MACE-MPA-0 (machine-learned potential) gives NbMoN2 in P3m1 (at 4 GPa) a V/N of 12.3 Å3/atom.